According to harmonic transition-state theory on RPBE//rev-vdW-DF2, the reaction RuCp2* → Ru(cyclo[CCHCHCHCH])(Cp)* + H* on Ru(0001) has a log10 of the reverse rate coefficient in s⁻¹ per surface site at 300 °C, for unit coverages of the reacting species of -3.9 and a log10 of the reactive uptake coefficient per gas-surface collision at T = 300 °C of -8.8.

According to harmonic transition-state theory on r2SCAN+rVV10//rev-vdW-DF2, the surface reaction Ta(CH3O)2N(ads) + H(ads) → Ta(CH3O)N(ads) + CH3OH(ads) on N-terminated ε-TaN(10-11) (remark: the same calculation in rev-vdW-DF2 missed its lab check on barriers; the saddle is only one stage's, and another may be higher; DFT didn't follow the whole path) has a log10 of the forward rate coefficient in s⁻¹ per surface site at 200 °C, for unit coverages of the reactants of -13.6, a log10 of the forward rate coefficient in s⁻¹ per surface site at 300 °C, for unit coverages of the reactants of -8.8, a log10 of the forward rate coefficient in s⁻¹ per surface site at 400 °C, for unit coverages of the reactants of -5.4 and a log10 of the reverse rate coefficient in s⁻¹ per surface site at 300 °C, for unit coverages of the reacting species of 8.8.

At the ωB97M-V without VV10//ωB97X-D3(BJ) level, gaseous GeF3I (name: trifluoroiodogermane) shows a μ of 2.62 D.

According to B2GP-PLYP-D3(BJ)//ωB97X-D3(BJ), H⁻ production by DEA to gas-phase AlHCl2 with AlCl2 as the neutral fragment (remark: not checked against measurements) has a thermodynamic threshold energy at 0 K of 2.96 eV.